compound; space group; case; method; remark; result
CsVS2; C2/c; (100) surface, 10.2 Å film; DFT (r2SCAN); -; "mean distance to the nearest neighbour 2.545 Å; distance between the film's outermost nuclei 9.249 Å; shortest distance between two atoms 2.233 Å"
Cu2HgSiS4; I-42m; (100) surface, 10.8 Å film; DFT (PBEsol); -; "mean distance to the nearest neighbour 2.271 Å; distance between the film's outermost nuclei 11.09 Å; shortest distance between two atoms 2.094 Å"
Sn2Ge3SeTe4; R3m; (11-20) surface, 4.3 Å film; hybrid DFT (HSE06); -; "mean distance to the nearest neighbour 2.763 Å; distance between the film's outermost nuclei 2.250 Å; shortest distance between two atoms 2.720 Å"
tetragonal Zr₂FeSi₂ (zirconium iron silicide); P4/mbm, no. 127; (100) surface, 12.3 Å thin film; DFT (r2SCAN); -; "mean distance to the nearest neighbour 2.483 Å; distance between the film's outermost nuclei 11.45 Å; shortest distance between two atoms 2.281 Å"
orthorhombic intermetallic Ca₃Pt₂Au; Cmmm, no. 65; (100) surface, 9.8 Å thin film; DFT (r2SCAN); -; "mean distance to the nearest neighbour 2.948 Å; distance between the film's outermost nuclei 7.777 Å; shortest distance between two atoms 2.896 Å"
tetragonal intermetallic TiAgAl₂; P4mm, no. 99; (110) surface, 4.2 Å thin film; DFT (r2SCAN); -; "mean distance to the nearest neighbour 2.695 Å; distance between the film's outermost nuclei 2.496 Å; shortest distance between two atoms 2.685 Å"
tetragonal intermetallic TiW₄; I4/m, no. 87; (110) surface, 10.0 Å thin film; DFT (r2SCAN); -; "mean distance to the nearest neighbour 2.625 Å; distance between the film's outermost nuclei 8.668 Å; shortest distance between two atoms 2.530 Å"
Ca2NiCu; R3m; (11-20) surface, 4.0 Å film; DFT (r2SCAN); -; "mean distance to the nearest neighbour 2.498 Å; distance between the film's outermost nuclei 2.508 Å; shortest distance between two atoms 2.270 Å"
tetragonal intermetallic Co₂PtNi₂Al₅; P4/mmm, no. 123; (110) surface, 8.0 Å thin film; DFT (r2SCAN); -; "mean distance to the nearest neighbour 2.431 Å; distance between the film's outermost nuclei 6.486 Å; shortest distance between two atoms 2.348 Å"
monoclinic ZrSnS₄ (zirconium tin sulfide); C2/c, no. 15; 2D form, 1-layer slab; HSE06+D3; -; "mean distance to the nearest neighbour 2.525 Å; height between the outermost atoms 2.920 Å; lattice constant a 6.331 Å; lattice constant b 7.375 Å"
β2-Na₂ThF₆; -; (101̄0) surface, 20.7 Å thin film; hybrid DFT (HSE06); -; "mean distance to the nearest neighbour 2.277 Å; distance between the film's outermost nuclei 19.19 Å; shortest distance between two atoms 2.203 Å"
cubic intermetallic TiMnIrSn; F4̄3m, no. 216; (110) surface, 6.5 Å thin film; DFT (r2SCAN); doubtful; "mean distance to the nearest neighbour 2.639 Å; distance between the film's outermost nuclei 5.292 Å; shortest distance between two atoms 2.586 Å"
rhombohedral Mg₂BiN (magnesium bismuth nitride); R3̄m, no. 166; (112̄0) surface, 8.2 Å thin film; DFT (r2SCAN); -; "mean distance to the nearest neighbour 2.333 Å; distance between the film's outermost nuclei 6.884 Å; shortest distance between two atoms 1.992 Å"
ThPd₂Ge₂ (thorium palladium germanide); -; (100) thin film, about 8 Å thick, with tin in place of the outermost germanium; DFT (PBEsol); -; "mean distance to the nearest neighbour 2.631 Å; height between the outermost atoms 7.662 Å; distance from a replaced site to the nearest atom of the rest of the film 2.634 Å"
trigonal GdLa₂O₃ (gadolinium lanthanum oxide); P3̄m1, no. 164; (101̄0) surface, 9.2 Å thin film; DFT (PBEsol); -; "mean distance to the nearest neighbour 2.359 Å; distance between the film's outermost nuclei 7.933 Å; shortest distance between two atoms 2.179 Å"
orthorhombic MoCoGe₄ (molybdenum cobalt germanide); Pmc2₁, no. 26; (010) surface, 16.1 Å thin film; DFT (r2SCAN); -; "mean distance to the nearest neighbour 2.451 Å; distance between the film's outermost nuclei 14.32 Å; shortest distance between two atoms 2.295 Å"
Cd4SSe2Te; I-42m; (100) surface, 6.1 Å film; hybrid DFT (HSE06); -; "mean distance to the nearest neighbour 2.651 Å; distance between the film's outermost nuclei 4.524 Å; shortest distance between two atoms 2.591 Å"
triclinic AuAlClBr₃; P1, no. 1; 2D form, 2L; HSE06+D3; -; "mean distance to the nearest neighbour 2.278 Å; height between the outermost atoms 8.687 Å; mean spacing of the layers 5.173 Å"
tetragonal intermetallic MgHfZrAg; P4mm, no. 99; (110) surface, 8.9 Å thin film; DFT (r2SCAN); -; "mean distance to the nearest neighbour 2.878 Å; distance between the film's outermost nuclei 6.827 Å; shortest distance between two atoms 2.755 Å"
monoclinic InGa₂Te₃ (indium gallium telluride); C2/m, no. 12; 2D form, 2L; HSE06+D3; -; "mean distance to the nearest neighbour 2.617 Å; height between the outermost atoms 13.62 Å; mean spacing of the layers 7.861 Å"
Si5CGe4; Cm; (010) surface, 3.7 Å film; DFT (PBEsol); -; "mean distance to the nearest neighbour 2.135 Å; distance between the film's outermost nuclei 2.994 Å; shortest distance between two atoms 1.778 Å"
hexagonal intermetallic BaSr₂Ag₆; P6/mmm, no. 191; (101̄0) surface, 14.2 Å thin film; DFT (r2SCAN); -; "mean distance to the nearest neighbour 2.973 Å; distance between the film's outermost nuclei 12.05 Å; shortest distance between two atoms 2.738 Å"
tetragonal intermetallic HfAg; P4/nmm, no. 129; (001) surface, 13.1 Å thin film; DFT (r2SCAN); -; "mean distance to the nearest neighbour 2.860 Å; distance between the film's outermost nuclei 11.09 Å; shortest distance between two atoms 2.838 Å"
intermetallic CaScTaIr₂; -; (100) thin film, about 9 Å thick, with copper in place of the outermost iridium; DFT (PBEsol); -; "mean distance to the nearest neighbour 2.572 Å; height between the outermost atoms 6.552 Å; distance from a replaced site to the nearest atom of the rest of the film 2.490 Å"